Rb3LiTl2F9 [P-3m1] by r2SCAN → N(EF) 0.11 per eV per atom
Ti4Nb2In2C [I4/mmm] by r2SCAN → small-sphere absorption in water over the 400–700 nm range 12 μm²/μm³, small-sphere absorption in water over the 700–1350 nm range 4.2 μm²/μm³
NiP4O12 [P-1] by r2SCAN+U → minimum P–O interatomic distance 1.48 Å, minimum Ni–O interatomic distance 1.87 Å
Y2MgNi2 [Cmmm] by r2SCAN → small-sphere absorption in water over the 400–700 nm range 21 μm²/μm³, small-sphere absorption in water over the 700–1350 nm range 5.6 μm²/μm³
Pu2RuAg [P4/mmm] by r2SCAN → interband ε2 at 3 eV 16, interband ε2 at 5 eV 7.8
Sn3Ge [P-4m2] by r2SCAN → λ_dip (reflectance) 560 nm, reflectance at the dip minimum 41 %
Ti2Ni3Zn [P4/mmm] by r2SCAN → mean atomic volume 12.8 A^3/atom
CdSbAt [P21/m] by r2SCAN+rVV10 → shear modulus G 9.5 GPa, Young's modulus E 23.3 GPa, ν 0.23, theoretical density 6.30 g/cm^3, incompressibility K 12.2 GPa, universal anisotropy factor AU 2.1